Formula & Case & Theory & Remark & Log10 of the reaction probability per collision from the gas (300 °C, if the layer doesn't block it) \\
\hline
the reaction Ru(tmm)(CO)3* → Ru(CO)3* + tmm* on Ru(10-15) precovered with 2.4 tmm per nm² & 1.69 nm² cell, tmm: trimethylenemethane & harmonic transition-state theory on optB88-vdW//rev-vdW-DF2 & the same calculation in rev-vdW-DF2 missed its lab check on clean surfaces' barriers; the barrier may be far too high, as the path may not begin at the reactant's lowest pose; may be too fast, as any rise to the separated fragments isn't counted & 0.0 \\